First-principles data

compound & case & theory & remark & ¹⁷O NMR quadrupolar coupling parameter C_Q [MHz] & η$_{Q}$ \\
\hline
a-InZnO (In:Zn = 1:2) & O atom (bonded to 1 In and 3 Zn; 3.24 Å from the defect) at interstitial H (charge -1; as H on metal; nearest metals Zn at 1.8 Å, In at 1.9 Å, In at 2.3 Å, Zn at 2.8 Å and Zn at 3.2 Å) & r2SCAN & such values missed their lab check; a learned potential made the glass; usually not the lowest form at this charge; includes a lasting rearrangement of the glass & -1.34 & 0.60 \\